First-principles data

formula & space group & case & method & remark & result \\
\hline
Co(CO)3(NO) adsorbed at the bare (110) facet of NiAl & - & intact molecule, surface coverage 1.08 nm^-2 & r2SCAN+rVV10 & - & total Bader charge summed over the adsorbate atoms, net of nuclear charge -1.98 e; ΔWF on adsorption 0.41 eV \\
α-Al2O3 & R-3c & Zr on Al's site, charge +1, no free-carrier scattering, 1e20 defects/cm³, averaged over directions & r2SCAN + T-matrix and Boltzmann transport & this method missed its lab check on dopants that give free carriers; the defect's scattering is probably a little low & κ_lat at 300 K with boundary scattering (L = 20 nm) 11.0 W/mK; κ_lat at 300 K with boundary scattering (L = 100 nm) 16.8 W/mK; κ_lat at 300 K with boundary scattering (L = 1000 nm) 23.8 W/mK \\
argutite (GeO2) & - & v_Ge, charge 0, spin 1, about Cs symmetry, nucleus: Ge with 6 O at 1.73 to 2.17 Å, 2.96 Å from the atom with the most spin & DD-PBE0 on HSE06 geometries & a lower, rearranged state exists; the state is in doubt; the ground state is unsure & germanium-73 quadrupole coupling constant (QCC) 55.3 MHz; atomic spin population (Voronoi partitioning) 0.006 electrons \\
gas-phase insertion Si(CH3)3(N(CH3)2) + SiH2 → CH3N(CH3)Si(CH3)2SiH2CH3 & - & - & transition-state theory with Eckart tunneling on r2SCAN-D4//ωB97X-D3(BJ) & the same calculation in ωB97M-V missed its lab check on rates; may be far slower at low pressure & log₁₀ of the rate coefficient in cm³ molecule⁻¹ s⁻¹ at 100 °C in the high-pressure limit -15.6; log₁₀ of the rate coefficient in cm³ molecule⁻¹ s⁻¹ at 200 °C in the high-pressure limit -15.5; log₁₀ of the rate coefficient in cm³ molecule⁻¹ s⁻¹ at 300 °C in the high-pressure limit -15.4; log₁₀ of the rate coefficient in cm³ molecule⁻¹ s⁻¹ at 400 °C in the high-pressure limit -15.3 \\